CoGaGe2 (Cmcm) by r2SCAN => density 6.21 g/cm³, energy above competing phases 167 meV/atom, cohesive energy 3.77 eV/atom, states at Fermi level 0.29 per eV per atom
BaWCu2 (Pmmn) by r2SCAN => density 7.98 g/cm³, energy above competing phases 91 meV/atom, cohesive energy 4.38 eV/atom, states at Fermi level 0.47 per eV per atom
TiIn2Sn (Pmn21) by r2SCAN => density 7.31 g/cm³, energy above competing phases 26 meV/atom, cohesive energy 3.37 eV/atom, states at Fermi level 0.38 per eV per atom
Na7Li4Cu3SnTe9 (C2221) by HSEsol => density 4.49 g/cm³, energy above competing phases 55 meV/atom